Computed values

gaseous W(C2Me2)(CO)5, name: (2-butyne)pentacarbonyltungsten / ωB97X-D3(BJ) / ZPVE: 3.494 eV
gaseous Pt(NH2)(acac), name: (acetylacetonato)(amido)platinum / ωB97X-D3(BJ) / ZPVE: 3.827 eV
gaseous CrCp(NH2)⁺, quartet, cation of: amido(cyclopentadienyl)chromium / ωB97X-D3(BJ) / ZPVE: 3.014 eV
gaseous P(NHMe)3, name: tris(methylamino)phosphine / ωB97X-D3(BJ) / ZPVE: 4.537 eV
gaseous Fe(dmbd)(CO)3, name: tricarbonyl(2,3-dimethylbutadiene)iron / ωB97X-D3(BJ) / ZPVE: 4.688 eV
gaseous Fe(CO)4(NMe3), name: tetracarbonyl(trimethylamine)iron / ωB97X-D3(BJ) / ZPVE: 4.342 eV
gaseous VCl3(NHtBu)⁺, singlet, cation of: (tert-butylamido)trichlorovanadium / ωB97X-D3(BJ) (remark: the ion is at best metastable) / ZPVE: 3.912 eV
gaseous NiH(iPr-amd)⁻, doublet, anion of: (N,N'-diisopropylacetamidinato)hydridonickel / ωB97X-D3(BJ) / ZPVE: 6.741 eV